First-principles data

compound & case & method & remark & result \\
\hline
vacuum-separated Hf$_{0.5}$Zr$_{0.5}$O$_2$ (010) slab containing 6 cation layers and constructed from the monoclinic structure (space group P21/c) & alternating planes of hafnium and zirconium, subjected to a biaxial strain of +1.5%, pristine surfaces & r²SCAN+rVV10 & not checked against measurements & bond length averaged over cation layer 1 as counted from each of the two surfaces 2.098 Å; bond length averaged over cation layer 2 as counted from each of the two surfaces 2.149 Å; bond length averaged over cation layer 3 as counted from each of the two surfaces 2.137 Å \\
a free-standing (100) film of 5 cation layers cut from polar orthorhombic (Pmn21) HfO2 & indexed on a 3.4 × 5.1 × 3.8 Å cell, bare & r²SCAN+rVV10 & not checked against measurements & bond length averaged over cation layer 1 as counted from each of the two surfaces 2.046 Å; bond length averaged over cation layer 2 as counted from each of the two surfaces 2.140 Å; bond length averaged over cation layer 3 as counted from each of the two surfaces 2.117 Å \\
T-phase (P42/nmc) ZrO$_2$ (101) film with 3 layers of metal ions and vacuum on both sides & indices based on a 3.6 × 3.6 × 5.2 Å unit cell, F substituted for 4 O per 45 Å² on each face, 2 F per O removed & r²SCAN+rVV10 & not checked against measurements; it may have no barrier to the lower form; only metastable & bond length averaged over cation layer 1 as counted from each of the two surfaces 2.082 Å; bond length averaged over cation layer 2 as counted from each of the two surfaces 2.178 Å \\